Calculated properties

When an In atom (bonded to 5 O at 2.05 to 2.29 Å) in InGaZnO<sub>4</sub> in a low-density amorphous state at 4.75 g/cm³ (defect-free quenched configuration #4) is calculated with LAK on r²SCAN geometries (remark: such values missed their lab check, which had only other elements; a learned potential made the glass), the indium-115 quadrupolar coupling C_Q is 348 MHz.